{"formula": "ZrAl", "sg": "Cmcm", "case": "Al-rich by 0.2 at.%", "xc": "r2SCAN + dilute-defect thermodynamics", "remark": "this method missed its lab check on diffusion in compounds; a lower path may exist", "total effective activation energy along c for diffusion by vacancy pairs (divacancies) at 300 °C, formation plus migration [eV]": 5.56}
{"formula": "TiSi₂", "sg": "Fddd", "case": "0.2 at.% Si-rich, lattice parameters ordered a < b < c", "xc": "r2SCAN + dilute-defect thermodynamics", "remark": "this method missed its lab check on diffusion in compounds; a lower path may exist", "effective Ea of diffusion by the divacancy mechanism at 300 °C, a direction, sum of formation and migration energies [eV]": 5.05}